Simulation summary

At the harmonic transition-state theory on optB88-vdW//rev-vdW-DF2 level, the reaction NH3* + Cl* → NH2* + HCl* on Ru(0001) precovered with 5.9 Cl per nm² (1.02 nm² cell) (remark: the same calculation in rev-vdW-DF2 missed its lab check on clean surfaces' barriers) shows a log10 of the forward rate constant in s⁻¹ (200 °C, per site at unit coverages) of -8.0, a log10 of the forward rate constant in s⁻¹ (300 °C, per site at unit coverages) of -4.5, a log10 of the forward rate constant in s⁻¹ (400 °C, per site at unit coverages) of -2.0 and a log10 of the backward rate constant in s⁻¹ (300 °C, per site at unit coverages) of 7.8.

At the harmonic transition-state theory on rev-vdW-DF2 level, the decomposition of surface-bound CH3CH(CH3)OH to surface-bound CH3C(CH3)OH and H on Ir(111) with 2.9 coadsorbed CH2CHCH2 per nm² (cell cross-section 1.03 nm^2) (remark: this method missed its lab check on clean surfaces' barriers; the layer rearranges into a higher form than its reference, and a lower one may exist; may be too fast, as any rise to the separated fragments isn't counted) shows a log10 of the forward rate constant in s⁻¹ (200 °C) of 2.8, a log10 of the forward rate constant in s⁻¹ (300 °C) of 4.6, a log10 of the forward rate constant in s⁻¹ (400 °C) of 5.9 and a log10 of the reaction probability per collision from the gas (300 °C, if the layer doesn't block it) of -7.5.

According to harmonic transition-state theory on r2SCAN+rVV10//rev-vdW-DF2, loss of one O atom from adsorbed CO2 to the surface, forming CO* and O*, on Al-terminated Ni2Al3(10-11) (remark: the same calculation in rev-vdW-DF2 missed its lab check on barriers) has a log10 of the forward rate constant in s⁻¹ (200 °C) of 6.0, a log10 of the forward rate constant in s⁻¹ (300 °C) of 7.2, a log10 of the forward rate constant in s⁻¹ (400 °C) of 8.1, a log10 of the backward rate constant in s⁻¹ (300 °C, per site at unit coverages) of -2.9 and a log10 of the reaction probability per collision from the gas (300 °C) of 0.0.

According to harmonic transition-state theory on rev-vdW-DF2, the reaction AlH2(Me-amd)* → AlH2* + Me-amd* on Al-terminated NiAl(100) (Me-amd: N,N'-dimethylacetamidinate) (remark: this method missed its lab check on barriers; the barrier may be far too high, as the path may not begin at the reactant's lowest pose) has a log10 of the forward rate constant in s⁻¹ (200 °C) of 5.1, a log10 of the forward rate constant in s⁻¹ (300 °C) of 6.8, a log10 of the forward rate constant in s⁻¹ (400 °C) of 7.9, a log10 of the backward rate constant in s⁻¹ (300 °C, per site at unit coverages) of 7.1 and a log10 of the reaction probability per collision from the gas (300 °C) of 0.0.

At the harmonic transition-state theory on rev-vdW-DF2 level, Hf(NH3)F(ads) → Hf(NH2)F(ads) + H(ads) on HfN(100) with mixed Hf/N termination (remark: this method missed its lab check on barriers; the barrier may be too low, as DFT didn't follow the whole path) shows a log10 of the forward rate constant in s⁻¹ (200 °C) of 11.7, a log10 of the forward rate constant in s⁻¹ (300 °C) of 11.9, a log10 of the forward rate constant in s⁻¹ (400 °C) of 11.9 and a log10 of the backward rate constant in s⁻¹ (300 °C, per site at unit coverages) of -4.0.

At the harmonic transition-state theory on r2SCAN+rVV10//rev-vdW-DF2 level, the reaction Rh(MeCp)(chd)* → Rh(cyclo[CH2CHCHCHCHCH])(MeCp)* + H* on Rh(211) precovered with 7.9 O per nm² (1.78 nm² cell, chd: 1,3-cyclohexadiene) (remark: the same calculation in rev-vdW-DF2 missed its lab check on clean surfaces' barriers; the layer rearranges into a higher form than its reference, and a lower one may exist; an adsorbate's ring lies on the surface, and has nearly left its metal; the surface itself rearranges; the slab's lower magnetic state isn't used; may be too fast, as any rise to the separated fragments isn't counted) shows a log10 of the forward rate constant in s⁻¹ (200 °C) of 5.9, a log10 of the forward rate constant in s⁻¹ (300 °C) of 6.8 and a log10 of the forward rate constant in s⁻¹ (400 °C) of 7.5.

According to harmonic transition-state theory on optB88-vdW//rev-vdW-DF2, the reaction AlCl3* → AlCl2* + Cl* on Al-terminated RuAl(100) precovered with 11.2 CO per nm² (cell cross-section 1.07 nm^2) (remark: the same calculation in rev-vdW-DF2 missed its lab check on clean surfaces' barriers; it may split as it lands; the saddle has no imaginary mode on a rigid slab; the layer rearranges into a higher form than its reference, and a lower one may exist; may be too fast, as any rise to the separated fragments isn't counted) has a log10 of the forward rate constant in s⁻¹ (200 °C) of -10.2, a log10 of the forward rate constant in s⁻¹ (300 °C) of -6.6 and a log10 of the forward rate constant in s⁻¹ (400 °C) of -4.2.

According to harmonic transition-state theory on RPBE//rev-vdW-DF2, the reaction Mo((CH3)3CN)2Cl2* → Mo((CH3)3CN)2Cl* + Cl* on Mo(110) precovered with 3.4 C2H5 per nm² (cell cross-section 1.75 nm^2) (remark: it may split as it lands; the saddle has no imaginary mode on a rigid slab; may be too fast, as any rise to the separated fragments isn't counted) has a log10 of the forward rate constant in s⁻¹ (200 °C) of 11.9, a log10 of the forward rate constant in s⁻¹ (300 °C) of 12.0 and a log10 of the forward rate constant in s⁻¹ (400 °C) of 12.0.